First-principles data

1. Al2CoYZn in I4mm, no. 107: PBEsol bulk elastic modulus 100 GPa
2. Fe2H2OS2Sr2 in I4/mmm, no. 139: HSE06 bulk elastic modulus 66 GPa
3. CaLaMg2 in Fm-3m, no. 225: PBEsol bulk elastic modulus 32 GPa
4. AlLa3Sn2Y3Zn3 in Imm2, no. 44: MACE-MPA-0 (machine-learned potential) bulk elastic modulus 54 GPa
5. As4In6PSb in P3m1, no. 156: PET-OMat-S (machine-learned potential) bulk elastic modulus 46 GPa
6. Ca2Ag3 in P-3m1: PET-MAD-S 1.6 (machine-learned potential) bulk elastic modulus 24 GPa
7. In6AlP7 in I-4m2: PBEsol bulk elastic modulus 70 GPa
8. Au2Mo3 in I4/mmm, no. 139: PET-OMAD-S (machine-learned potential) bulk elastic modulus 226 GPa
9. AgLiRuSc3 in I4/mmm, no. 139: PBEsol bulk elastic modulus 79 GPa
10. As2BaPt2Sr in P-3m1, no. 164: HSE06 bulk elastic modulus 77 GPa
11. La2SSeTe in P2/m, no. 10: PET-OMat-S+D3(BJ) (machine-learned potential) bulk elastic modulus 28 GPa
12. Ba2FeO6Sb in Fm-3m, no. 225: HSE06 (remark: not the ground state) bulk elastic modulus 158 GPa
13. PtRh2Ru in I-4m2, no. 119: PBEsol bulk elastic modulus 309 GPa
14. Cs2CdHgSb2 in P-6m2: PET-MAD-S 1.6 (machine-learned potential) bulk elastic modulus 22 GPa
15. HfMo4Se9Te in P3m1, no. 156: rVV10 bulk elastic modulus 43 GPa
16. B2Co2Y in Fddd, no. 70: PBEsol bulk elastic modulus 188 GPa